r2SCAN+U predicts that FeBa2TlO5 [P4/mmm, no. 123] has a net spin moment of 0.0 μ_B/atom.
r2SCAN+U predicts that PtCoTl2F6 [P4/mmm, no. 123] has a net spin moment of 0.0 μ_B/atom.
r2SCAN+rVV10 predicts that RuBr2F2 [Cmmm, no. 65] has a net spin moment of 0.0 μ_B/atom.
r2SCAN+rVV10 predicts that K2Mg(SeO3)2 [R-3m] has a net spin moment of 0.0 μ_B/atom.
r²SCAN gives MgLi4As2 [R3m, no. 160] a net spin moment of 0.0 μ_B/atom.
GGA-PBE predicts that ZnCuLaP2 [P3m1, no. 156] has a net spin moment of 0.0 μ_B/atom.
r2SCAN+rVV10 predicts that GaSiSe [R-3m, no. 166] has a net spin moment of 0.0 μ_B/atom.
r2SCAN+rVV10 gives Co2O3 [C2/m] a net spin moment of 0.0 μ_B/atom.
r2SCAN+U predicts that lead manganese tungstate [R-3, no. 148] has a net spin moment of 0.0 μ_B/atom.
r²SCAN gives Ni2LaSi2 [I4/mmm, no. 139] a net spin moment of 0.0 μ_B/atom.
r2SCAN+U gives TiZnY2O6 [P21/m, no. 11] a net spin moment of 0.0 μ_B/atom.
r²SCAN gives OsNa6O6 [R-3, no. 148] a net spin moment of 0.0 μ_B/atom.
r²SCAN gives Mg2Ir2Ge [C2/c] a net spin moment of 0.0 μ_B/atom.
r²SCAN gives Zr2Co2Pb [Cmmm] a net spin moment of 0.0 μ_B/atom.
r²SCAN gives BePdLu [P63/mmc, no. 194] a net spin moment of 0.0 μ_B/atom.
HSE06 predicts that lead tetraborate [Pmn21, no. 31] has a net spin moment of 0.0 μ_B/atom.